Task: estimate the hybrid DFT (HSE06) result for the monoclinic ordered Cs$_{0.5}$Rb$_{0.5}$InO(010) surface [Cm, no. 8] (5.3 Å film) (remark: doubtful: the cells may differ in a second way, such as a distortion that only some of them made, so their differences needn't come from the stated change).
Answer: electron affinity (EA) 1.9 eV

Q: What does hybrid DFT (HSE06) give for the (100) surface of SnTe5 [P2/m] (16.4 Å film)?
A: The work function Φ is 5.3 eV.